Computed values

Task: estimate the PBEsol result for CoCu$_{3}$ (No. 166) (under biaxial strain of -4.5% in the (11-20) plane).
Answer: net magnetic moment μ 0.3 Bohr magnetons per atom

Task: estimate the PBE result for PbAl$_{2}$TiO$_{6}$ (No. 164).
Answer: net magnetic moment μ 0.0 Bohr magnetons per atom

Task: estimate the PBE result for Mn$_{6}$IrFeN$_{2}$ (No. 225).
Answer: net magnetic moment μ 0.5 Bohr magnetons per atom

Q: What does PBE give for VCo$_{6}$Sn$_{2}$Ge$_{4}$ (No. 191)?
A: The net magnetic moment μ is 0.2 Bohr magnetons per atom.

Q: What does PBEsol give for manganese aluminum oxide spinel (under biaxial strain of -2.4% in the (001) plane)?
A: The net magnetic moment μ is 0.0 Bohr magnetons per atom.

Task: estimate the TPSS result for MnCo$_{3}$PtNi$_{3}$ (No. 115).
Answer: net magnetic moment μ 1.2 Bohr magnetons per atom

Task: estimate the PBE result for Tl2CrMnCl6 (P4/mmm) (-1% uniaxial strain along [100]).
Answer: net magnetic moment μ 0.9 Bohr magnetons per atom

Q: What does LDA give for Mo6NiS8 (R-3)?
A: The net magnetic moment μ is 0.0 Bohr magnetons per atom.

Task: estimate the TPSS result for BaFe$_{2}$TiO$_{6}$ (No. 146).
Answer: net magnetic moment μ 0.0 Bohr magnetons per atom

Q: What does PBE give for MnFeCo3Pd3 (P4mm)?
A: The net magnetic moment μ is 1.6 Bohr magnetons per atom.

Task: estimate the PBE result for La$_{3}$FeAl$_{2}$O$_{9}$ (No. 164) (strained +1.8% in shear between [1-100] and [11-20]) (remark: doubtful).
Answer: net magnetic moment μ 0.3 Bohr magnetons per atom

Q: What does HSE06 give for TaMo$_{3}$S$_{5}$Se$_{3}$ (No. 156) (+3% (0001) biaxial strain, out-of-plane dimension fixed)?
A: The net magnetic moment μ is 0.0 Bohr magnetons per atom.

Task: estimate the PBE result for CdFeOS (R3m).
Answer: net magnetic moment μ 0.9 Bohr magnetons per atom

Q: What does MS2 give for cubic chromium mononitride (remark: not the ground state)?
A: The net magnetic moment μ is 1.5 Bohr magnetons per atom.

Q: What does PBE+U give for CaV4O7 (C2/c)?
A: The net magnetic moment μ is 0.7 Bohr magnetons per atom.

Task: estimate the r2SCAN+rVV10 result for TaCoW2 (F-43m) (remark: not the ground state).
Answer: net magnetic moment μ 0.5 Bohr magnetons per atom